Computed values

- α-cristobalite SiO2(101) with 4.9 single silanols per nm², band of the Si-O stretch of O bonded to Hf and Si (mixed with the Hf-O stretch of O bonded to Hf and Si; one mode per cell) at the reacting site after the step O-Hf(C5H5)(NMe2)(OH)* + H2O → O-Hf(C5H5)(OH)2* + HNMe2 (earlier: HfCp(NMe2)3 binds at O-H and loses NMe2 as HNMe2, then H2O replaces the grafted group's NMe2 with OH, releasing HNMe2), 1.6 nm² cell: rev-vdW-DF2 (remark: not checked against measurements; the product may have lower forms) out-of-plane IR intensity per cell 300 km/mol
- m-HfO2(-111) bearing 2.3 nm⁻² terminal and 2.3 nm⁻² bridging OH, then with Br substituted for OH at 0.8 nm⁻², recoil ejection of Br from the surface, 5.641 eV primary knock-on atom Br in the topmost position, 3 Br–Hf bonds to the slab, directed along the normal toward vacuum, 1.31 nm² cell, 0 K, one simulation: r²SCAN molecular dynamics restoring force on Br at 14.8 fs 1.30 eV/Å, restoring force on Br at 29.8 fs 1.24 eV/Å, restoring force on Br at 44.8 fs 1.00 eV/Å, restoring force on Br at 61.3 fs 0.78 eV/Å, restoring force on Br at 79.3 fs 0.62 eV/Å
- alpha-Al2O3 [#167], complex formed by substitutional Zn on the Al site and substitutional C on the Al site (Zn_Al–C_Al), q = +1, S = 1/2, approximately C1 symmetry: PBEsol on HSE06 geometries net unpaired spin on all aluminum atoms combined 0.00 electrons, net unpaired spin on all carbon atoms combined 0.00 electrons, net unpaired spin on all oxygen atoms combined 0.94 electrons, net unpaired spin on all zinc atoms combined 0.06 electrons
- Si(111) covered by 1 ML H (one per top Si atom), etch step (*Si)GeCl3 + Cl(g) → *Si• + GeCl4(g) (Cl• breaking the last Ge-Si back bond, from the Ge side), 1.15 nm² surface cell: HSE06-D3(BJ)//r²SCAN+rVV10 (remark: this method missed its lab check on barriers; its electronic state is in doubt; semilocal DFT tends to lower or remove radicals' barriers) activation energy from the adsorbed state 0.45 eV, transition-state energy relative to the adsorbed products 1.39 eV